{"compound": "rubidium hexafluorotungstate(V)", "space_group": "R-3", "method": "TASK", "remark": "doubtful: the cells may be in different spin or electronic states, so their differences needn't come from the stated change", "density of states within about 0.2 eV of the Fermi energy [states/eV per atom]": 1.449}